Br on F's site in rutile MgF2 in P42/mnm was studied in r²SCAN, where its shortest Br–F separation, defect charge +4 equals 1.83 Å, its displacement of Br from the lattice site in charge state +4 equals 1.38 Å, its shortest Br–F separation, defect charge +3 equals 1.84 Å, its displacement of Br from the lattice site in charge state +3 equals 2.09 Å, its shortest Br–F separation, defect charge +2 equals 1.88 Å and its displacement of Br from the lattice site in charge state +2 equals 2.08 Å.